orthorhombic ZnSiAsP (I2_12_12_1, orthorhombic) / r2SCAN+rVV10 / mass density: 4.14 g cm⁻³ / formation energy with respect to competing phases: 8 meV/atom / cohesive energy (E_coh): 3.60 eV per atom
tetragonal GaMg2CuSe4 (I-42m, tetragonal) / ensemble Monte Carlo (on r2SCAN's valleys corrected by HSE06) / maximum electron drift velocity: 1.57 10⁷ cm/s / average electron transit velocity for the first 50 nm traveled in a 100 kV/cm field: 2.52 10⁷ cm/s / electron drift velocity at 100 kV/cm: 1.08 10⁷ cm/s
orthorhombic BaSiN2 (Cmce, orthorhombic) / derived from AMSET without the carriers' screening of phonons (r2SCAN's bands fitted to HSE06's, with spin-orbit coupling), and from the phonons' Boltzmann equation (r2SCAN+rVV10) / ZT_max (p-type, T = 600 K, κph scaled from 300 K): 0.052
cubic Ga3S4 (P-43m, cubic) / r2SCAN+rVV10 / formation enthalpy: -0.63 eV per atom
MgTiN2 (R-3m) / r2SCAN+rVV10 / rigidity modulus: 174 GPa / Young's modulus: 413 GPa
SrMnSeO6 (P312) / r2SCAN+U / formation enthalpy: -1.83 eV per atom
tetragonal WAl2O6 (P4_2/mnm, tetragonal) / DFT (r2SCAN) / net magnetization: 0.00 Bohr magnetons per atom
monoclinic La4Sr3O9(22-1) surface (Cc, monoclinic) / DFT (r2SCAN) / γ_surf: 0.87 J/m2
monoclinic TiCrLaCaO6(010) surface (Pc, monoclinic) / r2SCAN+U / γ_surf: 1.41 J/m2
olivine-type Ca2GeS4 / r2SCAN+rVV10 / net magnetization: 0.00 Bohr magnetons per atom
Sc2BiSe (R-3m) / DFT (r2SCAN) / rigidity modulus: 45 GPa / Young's modulus: 111 GPa
monoclinic C6H2F4 (P2_1/c, monoclinic) / r2SCAN+D4 / formation enthalpy: -0.65 eV per atom
antiperovskite Sc3InN (Pm-3m) / phonons alone in r2SCAN, at 300 K / electron MFP at 300 K (r²SCAN, incl. SOC correction if any): 9.8 nm / phonon contribution to the electrical resistivity at 300 K: 21.46 micro-ohm cm
monoclinic Zn3TeSe2 (Cc, monoclinic) / strained cells' levels (r2SCAN, without spin-orbit coupling) / deformation potential E_def of the valence band: 2.0 eV
rhombohedral HgBaO2(01-12) surface (R-3m, rhombohedral) / r2SCAN+rVV10 / ionization potential (IP): 4.56 eV
tetragonal Ni4YGe2 (P4_2/mnm, tetragonal) / DFT (r2SCAN) / average volume per atom: 13.9 A^3/atom